Crystal; Space group; Case; Functional; Remark; Surface energy [J m-2]
lanthanum diarsenide; #14; (001) surface, 15.2 Å thick film; PET-MAD-S 1.6 (machine-learned potential); -; 1.00
Ba3CaMg; #63; (001) surface, 6.2 Å thick film; GGA-PBEsol; -; 0.36
Nd2CN2O2; #164; (10-11) surface, 6.2 Å thick film; SevenNet-l3i5 (machine-learned potential); -; 1.12
Co2AlSi2; P-3m1; (10-10) surface, 10.1 Å film; r²SCAN; -; 2.48
ScZrNi2; #225; (110) surface, 11.1 Å thick film; SevenNet-l3i5 (machine-learned potential); -; 0.97
BaAu2InSn; P4/nmm; (110) surface, 4.9 Å film; WC; doubtful: it includes the strain energy of another functional's geometry; 0.80
Zr2AsN; P4/mmm; (110) surface, 7.6 Å film; PET-OMat-S (machine-learned potential); -; -0.07
TaNbNi2Al4; #8; (010) surface, 9.4 Å thick film; r2SCAN+rVV10; -; 2.16
Sc4Ru3Fe; #139; (100) surface, 6.7 Å thick film; r²SCAN; -; 1.97
HfAs; Cmcm; (001) surface, 10.9 Å film; GGA-PBEsol; -; 2.01
CrCo5; Cm; (010) surface, 4.9 Å film; MACE-MPA-0 (machine-learned potential); -; 2.59
Cu3AsTe4; #31; (110) surface, 10.9 Å thick film; BEEF-vdW; doubtful: it includes the strain energy of another functional's geometry; 0.27